formula & case & theory & remark & result \\
\hline
amorphous SiO2 with 4.1 OH per nm² & band of the O-H stretch of hydrogen-bonded OH bonded to Si (one mode per cell) at the reacting site after the step O-H* + HfCl4 → O-HfCl3* + HCl, 1.5 nm² cell & DFT (PBEsol) & not checked against measurements; one small patch, and a learned potential made the glass; the product may have lower forms; rough, from few k-points & in-plane infrared intensity Ix + Iy per cell 1400 km/mol \\
1.3×10²¹ cm⁻³ Al-doped SiC (polytype 4H, P63mc, Si-site dopant fraction 2.78%) & periodically repeated neutral dopants, h site coordinated by 4 C, r2SCAN lattice constants of the pristine host, site symmetry 3m, no SOC & HSE06 on r²SCAN geometries & not checked against measurements; another form is close in energy, and other methods may prefer it & dopant scattering strength for holes 0.27 eV from the band edge at scattering vector 0.79 Å⁻¹, as rms matrix element times cell volume 78 eV Å³ \\